First-principles data

formula & space group & theory & nearest-neighbour Mn–Br distance [Å] & nearest-neighbour Ge–Br distance [Å] & nearest-neighbour K–Br distance [Å] \\
\hline
MnK2GeBr6 & R-3, rhombohedral & r2SCAN+U+rVV10 & 2.67 & 2.77 & 3.25 \\